DFT results

- amorphous Ga₂O₃ (a-Ga₂O₃), Ga atom (bonded to 5 O; 3.86 Å from the defect) at interstitial H (charge +1; as a hydroxyl; nearest metals Ga at 2.3 Å, Ga at 2.4 Å, Ga at 2.4 Å, Ga at 2.8 Å and Ga at 3.0 Å): r2SCAN meta-GGA (remark: not checked against measurements; a learned potential made the glass; without the cell's charged background, about 0.2 eV higher per unit of positive charge; with the core hole its sign may differ) initial-state Ga 1s binding-energy shift (relative to its element's mean in the defect-free film) 0.28 eV, initial-state Ga 1s binding-energy shift (relative to the same atom without the defect) 0.08 eV
- amorphous InGaZnO4 of low density (5.24 g/cm³), Ga atom (bonded to 4 O; 2.96 Å from the defect) at an O vacancy holding two H (charge 0; as two H on metals; the missing O was bonded to 2 Ga and 1 Zn; nearest metals Ga at 1.9 Å, Zn at 2.1 Å, Ga at 2.2 Å, In at 3.4 Å and Ga at 3.7 Å): r2SCAN meta-GGA (remark: not checked against measurements; a learned potential made the glass; with the core hole its sign may differ) initial-state Ga 1s binding-energy shift (relative to its element's mean in the defect-free film) 0.03 eV, initial-state Ga 1s binding-energy shift (relative to the same atom without the defect) 0.00 eV
- a-InGaZnO (In:Ga:Zn = 1:3:2), Ga atom (bonded to 4 O; 2.50 Å from the defect) at interstitial H (charge +1; as a hydroxyl; nearest metals Ga at 2.4 Å, Ga at 2.5 Å, Ga at 2.5 Å, Ga at 2.7 Å and In at 3.2 Å): r2SCAN meta-GGA (remark: not checked against measurements; a learned potential made the glass; without the cell's charged background, about 0.2 eV higher per unit of positive charge; with the core hole its sign may differ) initial-state Ga 1s binding-energy shift (relative to its element's mean in the defect-free film) 0.43 eV, initial-state Ga 1s binding-energy shift (relative to the same atom without the defect) 0.52 eV
- a-InGaZnO (In:Ga:Zn = 2:1:1), Ga atom (bonded to 4 O; 3.28 Å from the defect) at interstitial H (charge -1; as H on metal; nearest metals Ga at 1.6 Å, In at 2.1 Å, Ga at 2.9 Å, Ga at 3.3 Å and Ga at 3.7 Å): r2SCAN meta-GGA (remark: not checked against measurements; a learned potential made the glass; usually not the lowest form at this charge; includes a lasting rearrangement of the glass; without the cell's charged background, about 0.2 eV higher per unit of positive charge; with the core hole its sign may differ) initial-state Ga 1s binding-energy shift (relative to its element's mean in the defect-free film) -0.14 eV, initial-state Ga 1s binding-energy shift (relative to the same atom without the defect) -0.03 eV